First-principles data

With DFT-PBEsol, we obtain for rhombohedral AgNa4Cl5 (space group R-3m) a static relative permittivity of 7. Calculations on magnesium aluminate spinel (space group Fd-3m) (+2% axial strain along [110] at fixed cross-section) with DFT-r2SCAN yield a static relative permittivity of 8. Measurements on unstrained MgAl2O4 (spinel, Fd-3m) find a static permittivity of 8.18. With DFT-PBEsol, we obtain for tetragonal GaScNa2S4 (space group I-4) a static relative permittivity of 8. Calculations on trigonal WAl2O6 (space group P-31m) (-2.4% (0001) biaxial strain) with r2SCAN+D3(BJ)-ATM yield a static relative permittivity of 21.